Calculated properties

When Li3Ag(NO3)4 (R32) is calculated with r2SCAN, the conduction-band density-of-states effective mass is 3.3 m₀, the effective DOS Nc (T = 300 K) is 1.5e+20 cm⁻³, the energy difference between the first and second conduction bands is 0.63 eV, the hole effective mass mh* is 11 m₀, the hole DOS effective mass is 13 m₀ and the valence band effective density of states Nv at 300 K is 1.1e+21 cm⁻³.